Simulation summary

reaction MoCp2Cl2* → MoCpCl2* + (Cp)* on Mo(110) precovered with 11.4 H per nm², cell cross-section 1.75 nm^2 by rev-vdW-DF2 (remark: this method missed its lab check on clean surfaces' barriers; the clean surface's value is doubtful; the clean surface was searched harder than the layer; DFT didn't follow the whole path; it binds differently on the clean surface) => energy of the transition state less that on the clean surface, both relative to the gas 2.16 eV
the reaction HCOOH* → CHOH* + O* on Ru(0001) precovered with 1.3 cod per nm², 1.59 nm² cell, cod: 1,5-cyclooctadiene by r2SCAN+rVV10//rev-vdW-DF2 (remark: the same calculation in rev-vdW-DF2 missed its lab check on clean surfaces' barriers; the clean surface's cell may differ in width) => energy of the transition state less that on the clean surface, both relative to the gas 0.22 eV